formula	symmetry	method	formation enthalpy [eV/atom]
KSi2P3	P-4m2	r²SCAN	-0.30